Computed values

- amorphous In-Ga oxide (In:Ga = 1:2), Ga atom (neighbours O at 1.87, 1.89, 1.90, 1.91 and 2.34 Å; nearest metal Ga at 2.86 Å), defect-free, quenched sample 5: r²SCAN ΔSCF (remark: not checked against measurements; a learned potential made the glass) ΔBE(Ga 2p) relative to the Ga mean in the defect-free film 0.13 eV
- amorphous Ga-Zn-O with Ga:Zn = 2:1, Ga atom (with a share of the trapped electrons; neighbours O at 1.85, 1.92 and 2.05 Å; nearest metal Zn at 2.43 Å; 1.71 Å from the defect) at an O vacancy (charge 0; the missing O was bonded to 2 Ga and 1 Zn; nearest metals Ga at 1.7 Å, Zn at 1.7 Å, Ga at 2.4 Å, Ga at 3.2 Å and Ga at 3.5 Å): r²SCAN ΔSCF (remark: not checked against measurements; a learned potential made the glass) ΔBE(Ga 2p) relative to the Ga mean in the defect-free film -0.51 eV
- amorphous Ga-Zn-O with Ga:Zn = 5:1, Ga atom (neighbours O at 1.81, 1.85 and 1.95 Å; H at 1.55 Å; nearest metal Ga at 2.73 Å; 1.55 Å from the defect) at an O vacancy holding one H (charge +1; as H on metal; the missing O was bonded to 3 Ga; nearest metals Ga at 1.6 Å, Ga at 2.0 Å, Ga at 3.0 Å, Ga at 3.1 Å and Zn at 3.3 Å): HSE06 ΔSCF on r²SCAN geometries (remark: not checked against measurements; a learned potential made the glass; includes a lasting rearrangement of the glass; without the cell's charged background, about 0.2 eV higher per unit of positive charge) ΔBE(Ga 2p) relative to the Ga mean in the defect-free film -0.10 eV
- Al₂O₃ layer on the (110) surface of In₀.₅Ga₀.₅As, Ga atom (bonded to 1 F at 1.92 Å and 3 As at 2.43 to 2.57 Å; bonded to the added F; 1.4 Å into the In0.5Ga0.5As from the interface) at an As dangling bond (backed by two Ga and one In) with added F (charge -2; 1.7 Å into the In0.5Ga0.5As from the interface) in a stack: PBEsol ΔSCF on HSE06 geometries (remark: atoms' shifts narrowly missed their lab check; one small model of the interface; the alloy is an ordered stand-in; the passivant doesn't stay bonded at the defect; the defect has rebonded away from its first site) Ga 2p binding energy shift with respect to the same atom without the defect -0.93 eV, Ga 2p ΔBE, initial-state part (with defect minus without, same atom) -1.09 eV, final-state term of ΔEB(Ga 2p) relative to the same atom in the defect-free model 0.16 eV
- Al₂O₃ layer on the (0001) surface of GaN, Ga atom (bonded to 1 O at 1.89 Å and 3 N at 1.94 to 1.96 Å; 2.6 Å from the defect's centre; 0.9 Å into the GaN from the interface at the Ga face (0001) of GaN) at interstitial H (charge -1; 2.7 Å into the GaN from the interface at the Ga face (0001) of GaN) in a stack: PBEsol ΔSCF on HSE06 geometries (remark: atoms' shifts narrowly missed their lab check; one small model of the interface; the glass has partly ordered) Ga 2p binding energy shift with respect to the same atom without the defect -0.36 eV, Ga 2p ΔBE, initial-state part (with defect minus without, same atom) -0.35 eV, final-state term of ΔEB(Ga 2p) relative to the same atom in the defect-free model -0.01 eV
- amorphous In-Ga oxide (In:Ga = 1:5), Ga atom (neighbours O at 1.81, 1.83, 1.83 and 1.88 Å; nearest metal Ga at 2.99 Å; 2.67 Å from the defect) at interstitial H (charge +1; as a hydroxyl; nearest metals Ga at 2.4 Å, Ga at 2.5 Å, Ga at 2.7 Å, Ga at 2.7 Å and In at 3.5 Å): HSE06 ΔSCF on r²SCAN geometries (remark: not checked against measurements; a learned potential made the glass; includes a lasting rearrangement of the glass; without the cell's charged background, about 0.2 eV higher per unit of positive charge) ΔBE(Ga 2p) relative to the Ga mean in the defect-free film -0.13 eV
- amorphous indium gallium zinc oxide with an atomic ratio of In:Ga:Zn = 3:1:1, Ga atom (neighbours O at 1.86, 1.96, 1.97 and 2.31 Å; H at 1.55 Å; nearest metal Zn at 2.84 Å; 1.55 Å from the defect) at an O vacancy holding two H (charge 0; as two H on metals; the missing O was bonded to 1 In and 2 Ga; nearest metals Ga at 2.0 Å, Ga at 2.2 Å, In at 2.7 Å, In at 3.4 Å and In at 3.6 Å): HSE06 ΔSCF on r²SCAN geometries (remark: not checked against measurements; a learned potential made the glass) ΔBE(Ga 2p) relative to the Ga mean in the defect-free film -0.12 eV
- amorphous Ga2O3, Ga atom (neighbours O at 1.86, 1.96, 1.98 and 2.14 Å; H at 1.62 Å; nearest metal Ga at 3.07 Å; 1.62 Å from the defect) at interstitial H (charge -1; as H on metal; nearest metals Ga at 1.6 Å, Ga at 1.9 Å, Ga at 2.9 Å, Ga at 3.0 Å and Ga at 3.4 Å): r²SCAN ΔSCF (remark: not checked against measurements; a learned potential made the glass; usually not the lowest form at this charge; includes a lasting rearrangement of the glass; without the cell's charged background, about 0.2 eV higher per unit of positive charge) ΔBE(Ga 2p) relative to the Ga mean in the defect-free film -0.34 eV
- wurtzite GaN [P63mc], In on Ga's site next to interstitial Ga, charge +3, atom: Ga with 4 N at 1.93 to 2.31 Å and 6 Ga at 2.38 to 2.63 Å, part of the defect: PBEsol ΔSCF on r²SCAN geometries (remark: such values missed their lab check, which had only other elements) Ga 2p binding energy shift with respect to the pristine bulk 2.57 eV
- amorphous Ga-Zn-O with Ga:Zn = 1:1, Ga atom (with a share of the trapped electrons; neighbours O at 1.87, 1.89 and 2.07 Å; nearest metal Ga at 2.54 Å; 4.54 Å from the defect) at interstitial H (charge -1; as a hydroxyl; nearest metals Ga at 2.4 Å, Ga at 2.6 Å, Zn at 2.7 Å, Ga at 2.8 Å and Ga at 2.8 Å): HSE06 ΔSCF on r²SCAN geometries (remark: not checked against measurements; a learned potential made the glass; metals trap two of the electrons; without the cell's charged background, about 0.2 eV higher per unit of positive charge) ΔBE(Ga 2p) relative to the Ga mean in the defect-free film -0.32 eV
- zinc-blende gallium(III) phosphide [F4̄3m], Mg atom occupying a Ga lattice site, charge -1, atom: Ga with 4 P at 2.32 to 2.37 Å, 3.9 Å from the defect: PBEsol ΔSCF on r²SCAN geometries (remark: such values missed their lab check, which had only other elements; one k-point can split like atoms by about 0.3 eV) Ga 2p binding energy shift with respect to the pristine bulk -0.32 eV
- amorphous indium gallium zinc oxide with an atomic ratio of In:Ga:Zn = 3:2:1, Ga atom (neighbours O at 1.82, 1.88 and 1.94 Å; H at 1.52 Å; nearest metal Zn at 2.77 Å; 1.52 Å from the defect) at an O vacancy holding one H (charge -1; as H on metal; the missing O was bonded to 1 In, 1 Ga and 1 Zn; nearest metals In at 1.7 Å, Ga at 1.8 Å, Ga at 2.7 Å, Ga at 3.1 Å and In at 3.7 Å): HSE06 ΔSCF on r²SCAN geometries (remark: not checked against measurements; a learned potential made the glass; metals trap two of the electrons, and in HSE06 such forms are almost never as stable as charge +1; includes a lasting rearrangement of the glass; without the cell's charged background, about 0.2 eV higher per unit of positive charge) ΔBE(Ga 2p) relative to the Ga mean in the defect-free film 0.01 eV